We ran r2SCAN on HfPdCuSi2 (space group I-4m2) and found that its DOS at EF with SOC is 0.26 per eV per atom. When La13Ag2 (space group #2) is calculated with r2SCAN, the cell volume per atom is 35 Å^3/atom. We ran r2SCAN on Mn3Pd4Ag (space group #47) and found that its dNN(Mn–Pd) is 2.68 Å and its dNN(Pd–Ag) is 2.73 Å. We ran r2SCAN on SrLa2Mg3 (space group #123) and found that its unscreened Drude ħω_p is 2.71 eV, its lowest principal unscreened plasma frequency is 2.44 eV, its energy of the lowest plasmon mode is 10.00 eV, its plasmonic figure of merit −ε′/ε″ at 633 nm is 0.36, its percentage of solar radiation absorbed by an opaque slab is 39 % and its visible light transmittance of a 10 nm film is 31 %. When ZrCrB4 (space group #55) is calculated with r2SCAN, the Zr-4d N(EF) per eV per Zr atom is 0.42, the Cr-3d N(EF) per eV per Cr atom is 0.99 and the B-2p N(EF) per eV per B atom is 0.085. When FrRb2As (space group #63) is calculated with r2SCAN+rVV10, the average Bader charge of Fr is 0.55 e, the average Bader charge of Rb is 0.66 e and the average Bader charge of As is -1.87 e. When PaSBr3 (space group #12) is calculated with r2SCAN+rVV10, the computed smallest direct gap including spin–orbit coupling (SOC) is 1.51 eV. When Fe9ZnSi2 (space group #139) is calculated with r2SCAN, the reflectance dip wavelength is 720 nm and the reflectivity at the dip is 51 %. When C6H8N2O2 (space group #14) is calculated with r2SCAN+rVV10, the computed band gap is 2.4 eV. We ran r2SCAN on BaZnV2O7 (space group P21/c) and found that its electron effective mass me* at 3° from a is 2.4 mₑ, its effective electron mass in the b direction is 25 mₑ and its conduction-band effective mass at 3° from the normal to the (001) plane is 26 mₑ. When LaHfSbO6 (space group #163) is calculated with r2SCAN, the avg. Bader vol. (La) is 19.5 Å³, the avg. Bader vol. (Hf) is 10.0 Å³, the avg. Bader vol. (Sb) is 8.9 Å³ and the avg. Bader vol. (O) is 15.2 Å³. We ran r2SCAN+rVV10 on Tl2PaSb2Se6 (space group #12) and found that its average electron effective mass is 0.62 mₑ.